| crystal | symmetry | system | functional | remark | result | lab value |
|---|---|---|---|---|---|---|
| dicobalt carbide | Pnnm | [001], [010] shear strain component = +3% | DFT (PBEsol) | - | electronic density of states near the Fermi level (within about 0.2 eV) 0.942 states/eV per atom; elastic strain energy 2.649 meV per atom; τ 3.172 GPa | - |
| GeSi₃C | Cm | - | DFT (PBEsol) | - | shortest Si nearest-neighbour distance 1.891 Å; maximum distance from Si to its first-shell neighbors 2.375 Å | - |
| PtPdSi₂ | Pmn2₁ | (010) plane strained biaxially by +1% | TPSS | - | electronic density of states near the Fermi level (within about 0.2 eV) 0.274 states/eV per atom | - |
| Zr₂TiGeO₈ | Cm | - | rigid-ion Morse (force field) | - | average volume per atom 13.4 A^3/atom | - |
| zinc-blende silver monochloride | - | - | rev-vdW-DF2 | - | G_Hill 0.49 GPa; Young's modulus E in the Hill approximation 1.47 GPa; C11 33.82 GPa; C12 33.49 GPa; C44 0.99 GPa | AgCl (Fm-3m): shear modulus = 7.1 GPa, Young's modulus = 20 GPa |
| cesium hexabromostannate(IV) | Fm3̄m | - | DFT (PBE) | - | G_Hill 4.04 GPa; Young's modulus E in the Hill approximation 10.33 GPa; C11 11.77 GPa; C12 5.74 GPa; C44 4.92 GPa | - |
| Ba₃Al₂Si₂ | Immm | - | MS2 | - | electronic density of states near the Fermi level (within about 0.2 eV) 0.419 states/eV per atom | - |
| caesium chloride | P6₃/mmc | - | RPBE+D3 | doubtful: it includes the strain energy of another functional's geometry | E − E_rocksalt 80.77 meV per atom | - |
| Ga₃Al₃N₃As₂P | P31m | (0001) plane strained biaxially by -3.6%, remaining dimensions unchanged | DFT (PBEsol) | - | electronic density of states near the Fermi level (within about 0.4 eV) 0.142 states/eV per atom; elastic strain energy 33.20 meV per atom; ⟨σ∥⟩ (tension positive) -9.489 GPa | - |
| Zn2CdPb | F-43m | - | LAK | - | average volume per atom 24.2 A^3/atom | - |
| InAl₂P₃ | P3m1 | - | PET-OMat-S (machine-learned potential) | - | G_Hill 40.21 GPa; Young's modulus E in the Hill approximation 102.1 GPa; C11 132.7 GPa; C12 46.53 GPa; C13 38.92 GPa; C33 148.7 GPa | - |
| Bi₂Te₂S | - | isolated sheet, uniaxial Δa/a0 = +1.2%, with a the shortest lattice vector | DFT (PBE) | - | calculated energy band gap 0.88 eV | - |
| ordered Sn₀.₂₅Si₀.₇₅O₂ | C2 | - | DFT (PBE) | doubtful | orientationally averaged effective hole mass (harmonic average) 4.787 m₀ | - |
| tetragonal lead(II) titanate | P4mm | (001) plane strained biaxially by +0.5% | DFT (PBE) | - | calculated energy band gap 1.92 eV | - |
| ordered Mg₀.₄Zn₀.₆O | Cm | - | MACE-MPA-0 (machine-learned potential) | - | frequency of the lowest Γ-point optical mode (negative values denote imaginary frequencies) 105.0 cm-1 | - |
| K₂ZrMoO₆ | P4/mmm | pressurized to 2 GPa | DFT (PBEsol) | - | calculated energy band gap 0.00 eV | - |
| Sr₃CaNb₂O₉ | P3̄m1 | - | DFT-LDA | doubtful: it includes the strain energy of another functional's geometry | E_f -3.39 eV per atom | - |
| MgH₂MoO₅ | P1̄ | +2% uniaxial deformation along [001] | DFT (PBEsol) | - | calculated energy band gap 3.99 eV | - |
| B32 lithium aluminide | - | - | PBE+D3(BJ) | without LO-TO splitting | highest phonon wavenumber at q = 0 (without LO–TO splitting) 388 cm-1 | - |
| ordered Na₀.₅Li₀.₅VO₃ | C2/c | (001) plane strained biaxially by -2% | PET-OMat-S (machine-learned potential) | - | elastic strain energy 1.679 meV per atom; ⟨σ∥⟩ (tension positive) -0.990 GPa | - |
| CsLaS₂ | R3̄m | (0001) plane strained biaxially by +2% | DFT (PBEsol) | - | elastic strain energy 6.037 meV per atom; ⟨σ∥⟩ (tension positive) 1.518 GPa | - |
| BiSBr | - | sheet | DFT (PBEsol) | doubtful: the k-points may have missed a band edge, or a crossing of bands | orientationally averaged effective hole mass (harmonic average) 0.809 m₀ | - |
| melilite-type Ba₂CoSi₂O₇ | - | magnetic ordering: ferromagnetic | DFT (PBE) | - | maximum local spin moment 2.482 μ_B | - |
| ordered Zn₀.₅Cd₀.₅WO₄ | P2 | - | r2SCAN meta-GGA | - | shortest W nearest-neighbour distance 1.792 Å; maximum distance from W to its first-shell neighbors 2.102 Å | - |